DFT results

r2SCAN+rVV10 gives an O atom (in C2F3O2; bonded to C, and to Si of the surface; one of 2 alike) of reacted CF3COOH (split into C2F3O2 (on Si) and H (on Si)) on bare Si(100) slab with p(2×2) dimer buckling (coverage 0.85 per nm²) (remark: other products may be lower) a length of the O–C bond of 1.43 angstrom, an O–Si(surf) bond length of 1.73 angstrom and a vertical distance above the highest heavy atom of the adsorbate-free surface of 1.1 angstrom.
r2SCAN+rVV10 predicts that an O atom (bonded to C and Si, and to Al of the surface) of intact adsorbed SiMe3(OEt) on amorphous Al2O3 with 7.2 OH per nm² (coverage 0.90 per nm²) (remark: one small patch, and a learned potential made the glass; the surface is metastable, as it has a lower form) has a length of the O–C bond of 1.46 angstrom, a length of the O–Si bond of 1.74 angstrom, an O–Al(surf) bond length of 1.99 angstrom and a vertical distance above the highest heavy atom of the adsorbate-free surface of 0.1 angstrom.
r2SCAN+rVV10 predicts that an O atom (in C3H6O; bonded to C, and to Si of the surface; accepting an H bond from O) of reacted acetone (inserted into a surface Si-O bond) on am-SiO₂ with a surface OH concentration of 4.1 per nm² (coverage 0.69 per nm²) (remark: one small patch, and a learned potential made the glass; the surface is metastable, as it has a lower form; other products may be lower) has a length of the O–C bond of 1.44 angstrom, an O–Si(surf) bond length of 1.63 angstrom, a H-to-acceptor distance in the hydrogen bond received from oxygen of 1.82 angstrom and a vertical distance above the highest heavy atom of the adsorbate-free surface of -0.9 angstrom.
r2SCAN+rVV10 gives an O atom (bonded to C, and to Ti of the surface) of intact adsorbed EtCOOH on pristine TiN(100) (coverage 0.86 per nm²) (remark: at best metastable, as a reacted form is lower) a length of the O–C bond of 1.23 angstrom, an O–Ti(surf) bond length of 2.17 angstrom and a vertical distance above the highest heavy atom of the adsorbate-free surface of 2.1 angstrom.
r2SCAN+rVV10 gives an O atom (in CHO2; bonded to C, and to Hf of the surface) of reacted HCOOH (split into CHO2 (on Hf) and H (on O)) on hydroxylated m-HfO₂(1̄11) with 2.3 terminal OH, 2.3 bridging OH and 2.3 H₂O per nm² (coverage 0.76 per nm²) (remark: other products may be lower) a length of the O–C bond of 1.26 angstrom, an O–Hf(surf) bond length of 2.16 angstrom and a vertical distance above the highest heavy atom of the adsorbate-free surface of 0.2 angstrom.
r2SCAN+rVV10 gives an O atom (bonded to C, and to 2 Ru of the surface) of intact adsorbed butanal on Ru(0001)-(2×2) with 0.25 ML of O in hcp sites (coverage 0.99 per nm²) a length of the O–C bond of 1.40 angstrom, a shortest adsorbate–surface O–Ru distance of 2.13 angstrom, a length of the longest bond from oxygen to surface ruthenium of 2.14 angstrom and a vertical distance above the highest heavy atom of the adsorbate-free surface of 0.6 angstrom.
HSE06 at r2SCAN's lattice gives a pair made of a F interstitial and an O interstitial in 4H-silicon carbide (4H polytype, charge -1, Cs symmetry) a d(O–C) at the defect of 1.418 angstrom and a length of the shortest F–Si bond at the defect center of 1.853 angstrom.
r2SCAN+rVV10 gives an O atom (bonded to C, and to 2 Al and Ru of the surface) of intact adsorbed acetone on pristine RuAl(110) (coverage 1.00 per nm²) a length of the O–C bond of 1.41 angstrom, an O–Al(surf) bond length of 2.05 angstrom, an O–Ru(surf) bond length of 2.17 angstrom and a vertical distance above the highest heavy atom of the adsorbate-free surface of 1.4 angstrom.
r2SCAN+rVV10 gives an O atom (bonded to C, and to Ir of the surface) of intact adsorbed CF3COOH on bare Ir(111) (coverage 0.98 per nm²) a length of the O–C bond of 1.34 angstrom, an O–Ir(surf) bond length of 2.05 angstrom and a vertical distance above the highest heavy atom of the adsorbate-free surface of 2.0 angstrom.
r2SCAN+rVV10 gives an O atom (in CO2; bonded to C, and to 2 Zn of the surface) of reacted CO2 (turned into CHO3 (with OH from the slab, on In and Zn)) on am-InGaZnO₄ with a surface OH concentration of 6.9 per nm² (coverage 0.86 per nm²) (remark: one small patch, and a learned potential made the glass; the surface is metastable, as it has a lower form; other products may be lower) a length of the O–C bond of 1.28 angstrom, a shortest adsorbate–surface O–Zn distance of 2.17 angstrom, a length of the longest bond from oxygen to surface zinc of 2.21 angstrom and a vertical distance above the highest heavy atom of the adsorbate-free surface of -0.4 angstrom.
r2SCAN+rVV10 gives an O atom (in C4H8O; bonded to C, and to Si of the surface) of reacted butanal (turned into C4H10NO (with NH2 from the slab, on Si)) on β-Si₃N₄ (0001) with surface densities of 6.0 nm⁻² for NH₂ and 6.0 nm⁻² for NH (coverage 0.67 per nm²) (remark: other products may be lower) a length of the O–C bond of 1.40 angstrom, an O–Si(surf) bond length of 1.66 angstrom and a vertical distance above the highest heavy atom of the adsorbate-free surface of -0.1 angstrom.
r2SCAN+rVV10 predicts that an O atom (bonded to C, and to 2 W of the surface) of intact adsorbed HCOOH on bare W(110) (coverage 0.88 per nm²) has a length of the O–C bond of 1.44 angstrom, a shortest adsorbate–surface O–W distance of 2.11 angstrom, a length of the longest bond from oxygen to surface tungsten of 2.17 angstrom and a vertical distance above the highest heavy atom of the adsorbate-free surface of 1.6 angstrom.